DFT results

crystal	space group	system	theory	remark	result
KTiW₃Si₈N₁₆	Amm2	-	DFT-r2SCAN	-	bulk modulus B_0 101 GPa
Sr₃BSbN₂(111) slab	P2₁2₁2₁	-	r2SCAN+rVV10	may be polar	γ_surf 0.80 J/m2
YCuSe2	P3m1	-	DFT-r2SCAN	-	magnetic moment 0.00 Bohr magnetons per atom
AcPbGe	Cmcm	-	DFT-r2SCAN	-	shear elastic modulus 25 GPa; elastic modulus (E) 64 GPa
GeSb₂Te₄	R3m	-	the study of doping limits (r2SCAN+rVV10, against HSE06's band edges)	-	depth of the n-type pinning level below the bottom of the conduction band 0.62 eV; p-type dopability limit above the valence band edge -0.13 eV
Ir5Pd2	R-3m	-	DFT-r2SCAN	-	E_f 0.03 eV/atom
CdZn3Sn4N8	P1	-	DFT-HSE06	-	calculated direct band gap 1.18 eV; calculated band gap with SOC 1.18 eV
SrMg₂P₂	P-3m1	rubidium replacing strontium (Rb_Sr)	a hydrogen-like model (on r2SCAN's band mass)	a hydrogen-like estimate	acceptor level above the VBM 0.06 eV; depth of the deepest CTL from the closest band edge 0.06 eV
MgBeSnO₄	Pnma	-	DFT-HSE06	-	calculated direct band gap 4.88 eV; density ρ 5.16 g/cm³; energy above the lowest-energy combination of other phases -18 meV per atom
Ti2P3	R-3m	(10-14) surface	DFT-r2SCAN	-	γ_surf 0.82 J/m2
Rb₂Si₄O₉	P6₃/m	-	G0W0@r2SCAN, before the exciton	-	calculated G0W0 band gap without excitonic effects 8.27 eV
PdSn₃O₈	Cmmm	-	r2SCAN+rVV10	-	magnetic moment 0.00 Bohr magnetons per atom